According to DFT-PBEsol, Al5BN6 [R3] (ε_biax = -0.5% in the (0001) plane) has an electron effective mass of 0.35 electron masses.
At the MACE-MPA-0 (machine-learned potential) level, zirconium molybdenum nitride (ZrMoN2) [R-3m] shows a formation energy of -0.9 eV per atom.
At the DFT (r2SCAN) level, Al8P2As3Sb3 [P3m1] (-2.4% uniaxial strain along [0001]) shows an energy relative to the unstrained cell of 6.225 meV/atom and a uniaxial stress, positive in tension of -3.361 GPa.
According to DFT-PBE, intermetallic FePt2Ni [P4/mmm] (sheared by +2.25% between the [100] and [001] axes) has a density of states within about 0.2 eV of the Fermi level of 0.810 states/eV per atom, a mean Fermi velocity of 3.586 10⁵ m/s, a spin polarisation near the Fermi level of -54.37 %, a largest spin moment on one atom of 3.143 μB, an energy relative to the unstrained cell of 2.315 meV/atom and a shear stress of 2.466 GPa.